| crystal | space group | system | functional | remark | result |
|---|---|---|---|---|---|
| Ni4Ti3 | R-3 | Pt dopant on a Ni site (8-fold site), 1 in every 16 substituted | LDA | - | electronic density of states near the Fermi level (within about 0.4 eV) 0.952 states/eV per atom |
| AgPSe(1 0 0) | Pnma | d_slab = 6.1 Å | r2SCAN | - | average nearest-neighbor distance ⟨dNN⟩ 2.290 Å; separation of the film's two opposite outermost atomic planes 4.188 Å; shortest nearest-neighbor distance 2.233 Å |
| Ir5GaAl4 | P4/mmm | neutral Ir-on-Al antisite (site 2 of 2), 40-atom cell | r2SCAN | - | electronic density of states near the Fermi level (within about 0.4 eV) 0.385 states/eV per atom |
| Fe4NiPt3 | P4/mmm | - | PET-OMat-S (machine-learned potential) | - | ΔEf -0.17 eV per atom |
| MoS2TaTe2 | Pm | neutral H interstitial, 24-atom supercell, referenced to the pure elements | r2SCAN | doubtful: it includes the strain energy of another functional's geometry | defect formation energy -0.27 eV |
| Al5As4GaP2 | P3m1 | neutral Ga on the Al site (site 5 of 5), 48-atom supercell, referenced to the pure elements | r2SCAN | - | defect formation energy 0.45 eV |
| GePdTi(11-20) | P63mc | d_slab = 8.4 Å | r2SCAN | doubtful: the average over energy may be far from the value at the Fermi level itself, and can even change the other way | electronic density of states near the Fermi level (within about 0.2 eV) 0.619 states/eV per atom |
| O2Ta(1 1 0) | I41/a | d_slab = 6.8 Å | r2SCAN | - | average nearest-neighbor distance ⟨dNN⟩ 1.928 Å; separation of the film's two opposite outermost atomic planes 6.188 Å; shortest nearest-neighbor distance 1.857 Å |
| rock-salt SnSe | Fm-3m | Si substituting for Se, 1 in 16 | revTPSS | - | computed E_LUMO − E_HOMO 0.000 eV |
| AuNb6Rh | Pm-3 | - | HSE06 | - | electronic density of states near the Fermi level (within about 0.4 eV) 0.753 states/eV per atom |
| CLa6N2(1 1 0) | P-1 | d_slab = 9.2 Å | LDA | - | workfunction 2.75 eV |
| CoNiSi2(0 1 0) | Pmc21 | d_slab = 17.3 Å | r²SCAN+rVV10 | doubtful: it includes the strain energy of another functional's geometry | E_surf 3.52 J/m^2 |
| AlCu3Ti2(10-10) | P63/mmc | d_slab = 8.5 Å | r²SCAN+D3(BJ) | - | electronic density of states near the Fermi level (within about 0.2 eV) 0.621 states/eV per atom; spin polarization around the Fermi energy 14.95 %; maximum atom-resolved spin moment 1.224 μ_B |
| AlFe | Imma | neutral missing Al atom, 36-atom cell, Fe-rich growth conditions | SOGGA11 | doubtful: it includes the strain energy of another functional's geometry | defect formation energy 1.11 eV |
| As2La3P(0 0 1) | Immm | d_slab = 6.4 Å | PBEsol | - | E_surf 1.26 J/m^2 |
| Co2GePSr | I4mm | - | HSE06 | - | computed energy band gap 0.00 eV |